Simulation summary

When YRh2GeAs [I4mm] is calculated with DFT-LDA, the density of states within about 0.2 eV of the Fermi level is 0.588 states/eV per atom.
When WMoRh2 [I4/mmm] is calculated with LAK, the theoretical band gap is 0.0 eV.
We ran GGA-PBEsol on LiFe2IO6 [R3] and found that its largest spin moment on one atom is 3.523 μB.
When Pd5Pb7 [I4mm] is calculated with r2SCAN meta-GGA, the density of states within about 0.4 eV of the Fermi level is 0.441 states/eV per atom.
When Rb2CdZrO4 [I-4] is calculated with HSE06 hybrid DFT, the theoretical smallest direct gap is 4.473 eV.
We ran DD-r2SCANH on Mg2ZnO3 [Cc] (-2.4% biaxial strain in the (001) plane) and found that its theoretical smallest direct gap is 5.956 eV.
We ran rMS-RPBEl on SrMg5 [F-43m] (remark: doubtful: it includes the strain energy of another functional's geometry) and found that its formation energy is 0.0 eV per atom.
We ran DFT-LDA on KRbMgZn2Se4 [Cm] and found that its electron effective mass is 0.18 electron masses.
When TiCu2Al [P6_3/mmc] is calculated with GGA-PBEsol, the theoretical band gap is 0.0 eV.
When In3AlP3As [Cm] is calculated with GGA-PBEsol (remark: without LO-TO splitting), the highest zone-center phonon is 409 cm⁻¹.
Experimentally, unstrained SrAg5 (D2d, P6/mmm) has a = 5.68, c = 4.62 Å. Experimentally, unstrained SrAg5 (hexagonal, P6/mmm) has a density of 8.16 g/cm³. We ran r2SCAN meta-GGA on SrAg5 [P6/mmm] (ε_biax = +1.5% in the (11-20) plane) and found that its lattice constant a is 5.730 Å, its lattice constant c is 4.697 Å, its density is 7.923 g/cm³, its mean distance to the nearest neighbour is 2.905 Å, its shortest distance from Ag to its first shell of neighbours is 2.797 Å and its longest distance from Ag to its first shell of neighbours is 2.888 Å.
We ran rVV10 on Zr2Ti2GeSi [P4mm] (ε_biax = +2% in the (001) plane) and found that its density of states within about 0.2 eV of the Fermi level is 0.926 states/eV per atom, its energy relative to the unstrained cell is 10.71 meV/atom and its mean in-plane stress, positive in tension is 4.606 GPa.